Simulation summary

Calculations on Zn3In2Se6 (R3) (+2.25% uniaxial strain along [11-20]) with MACE-MPA-0 (machine-learned potential) yield an average volume per atom of 27.1 Å³ per atom.